Formula  Case  Method  Remark  Result
reaction Rh(acac)3* → Rh(CH3C(O)CHC(CH2)O)(acac)2* + H* on Rh(111) precovered with 1.3 acac per nm²  1.57 nm² cell, acac: acetylacetonate  RPBE//rev-vdW-DF2  any barrier to entering the layer is left out  ETS − E(gas-phase reactant) 3.23 eV
reaction Ru(EtCp)(dmpd)* → Ru(cyclo[C(CHCH3)CHCHCHCH])(dmpd)* + H* on Ru(0001) precovered with 7.5 O per nm²  1.59 nm² cell, dmpd: 2,4-dimethylpentadienyl  optB88-vdW//rev-vdW-DF2  the same calculation in rev-vdW-DF2 missed its lab check on clean surfaces' barriers; the barrier may be too high, as the path starts above the reactants' lowest state; any barrier to entering the layer is left out  ETS − E(gas-phase reactant) -0.72 eV
the reaction SiI3OCH(CH3)2* → SiI2OCH(CH3)2* + I* on Si-terminated C54-TiSi2(111)  -  RPBE//rev-vdW-DF2  -  ETS − E(gas-phase reactant) 0.79 eV
O abstraction from HCOOH* to give CHOH* and O* on Mo(110) bearing 1.7 PhEt per nm²  1.75 nm² cell, PhEt: ethylbenzene  RPBE//rev-vdW-DF2  the search may have missed a lower arrangement of the layer; any barrier to entering the layer is left out  ETS − E(gas-phase reactant) 0.02 eV
reaction Ir(MeCp)(chd)* → Ir(cyclo[CH2CHCHCHCHCH])(MeCp)* + H* on Ir(111) precovered with 1.2 (MeCp) per nm²  1.61 nm² cell, chd: 1,3-cyclohexadiene  r²SCAN+rVV10//rev-vdW-DF2  the same calculation in rev-vdW-DF2 missed its lab check on clean surfaces' barriers; any barrier to entering the layer is left out  ETS − E(gas-phase reactant) -0.69 eV
SiH₄(ads) → SiH₃(ads) + H(ads) on MoSi₂(112) (tetragonal, Si termination, F precoverage 14.5 nm⁻²)  1.24 nm² cell  RPBE//rev-vdW-DF2  the layer has a lower arrangement that the search missed; the barrier may be too high, as the path starts above the reactants' lowest state; the saddle has no imaginary mode on a rigid slab; the surface itself rearranges; the layer rearranges into a higher form than its reference, and a lower one may exist; may include a further rebuilding of the surface  ETS − E(gas-phase reactant) 2.04 eV; change in transition-state energy from the clean surface, with both energies relative to the gas 1.34 eV